First-principles data

Compound, Space group, Theory, Bulk elastic modulus [GPa]
Hg2Zn4S5Se, "R3m, No. 160", CAM-B3LYP, 69